Calculated properties

Calculations on RbKIn2PbSn in Imm2 with MACE-MPA-0 (machine-learned potential) yield a V/N of 37.0 Å3/atom.

Calculations on Mg6SSe5 in C2/m with PET-OMAD-S (machine-learned potential) yield a V/N of 19.7 Å3/atom.